First-principles data

calcium rhodium aluminum silicide Ca₂Rh₃AlSi₄ (P-4m2), neutral Si monovacancy (V(Si)) (site 2 of 3), simulation box of 30 atoms by HSE06 → density of states within about 0.4 eV of the Fermi level 0.400 states/eV per atom